DFT results

## MgCu5S5Se (P3m1, no. 156), -1.5% equibiaxial strain in (0001)
MS-PBEl results
average DOS within approximately ±0.4 eV of the Fermi level: 0.675 states/eV per atom
total energy per atom referenced to zero strain: 3.583 meV per atom
average in-plane stress (tensile positive): -1.592 GPa

## Ni8AuInSn2 (P3m1, no. 156), under 4 GPa
AM05 results
average DOS within approximately ±0.4 eV of the Fermi level: 0.909 states/eV per atom

## Zr2MnIr2CuAl2 (Fmm2, no. 42), +1.5% equibiaxial strain in (100)
MS-PBEl results
average DOS within approximately ±0.4 eV of the Fermi level: 0.366 states/eV per atom

## Lu2Co3NiSi4 (C222, no. 21)
r2SCAN meta-GGA results
average DOS within approximately ±0.4 eV of the Fermi level: 0.565 states/eV per atom

## TaW3S5Te3 (P3m1)
HSE06+D3(BJ) results
average DOS within approximately ±0.4 eV of the Fermi level: 0.169 states/eV per atom

## TaNbSSe3 (P-3m1, no. 164), under 8 GPa
r2SCAN+D3(BJ) results
average DOS within approximately ±0.4 eV of the Fermi level: 0.649 states/eV per atom
Hill-averaged shear modulus GH: 33.22 GPa
modulus of elasticity (Hill average): 89.73 GPa
elastic constant C11: 213.8 GPa
elastic constant C12: 81.86 GPa
elastic constant C13: 43.78 GPa

## V2W3O12 (Pbcn)
DFT (PBEsol) results
average DOS within approximately ±0.4 eV of the Fermi level: 0.334 states/eV per atom
spin polarization near EF: 97.71 %
Hill-averaged shear modulus GH: 33.70 GPa
modulus of elasticity (Hill average): 86.07 GPa
largest atomic spin magnetic moment: 1.405 μ_B
isotropic Poisson ratio (VRH): 0.277

## C2CuN2Se2 (C2/m, no. 12)
DFT-LDA results
average DOS within approximately ±0.4 eV of the Fermi level: 0.271 states/eV per atom
spin polarization near EF: -0.89 %
largest atomic spin magnetic moment: 0.142 μ_B

## Fe3In2B2 (Cmmm), spins alternating (100) planes
DFT (PBEsol) results
average DOS within approximately ±0.4 eV of the Fermi level: 0.783 states/eV per atom
largest atomic spin magnetic moment: 2.208 μ_B
energy relative to the ferromagnetically initialized state: 13.84 meV per Fe atom

## AgCu2O4 (Imma), -1.5% biaxial strain in the (010) plane
AM05 results
average DOS within approximately ±0.4 eV of the Fermi level: 0.458 states/eV per atom

## In12C2P3N (P1, no. 1), -1.2% equibiaxial strain in (001)
HSE06 hybrid DFT results
average DOS within approximately ±0.4 eV of the Fermi level: 0.216 states/eV per atom
total energy per atom referenced to zero strain: 1.547 meV per atom
average in-plane stress (tensile positive): -1.003 GPa

## WCr2PtC (P4/mmm, no. 123), (001) in-plane biaxial strain of +1%, no out-of-plane cell relaxation
r2SCAN meta-GGA results
average DOS within approximately ±0.4 eV of the Fermi level: 0.692 states/eV per atom
largest atomic spin magnetic moment: 1.975 μ_B
total energy per atom referenced to zero strain: 4.264 meV per atom
average in-plane stress (tensile positive): 5.072 GPa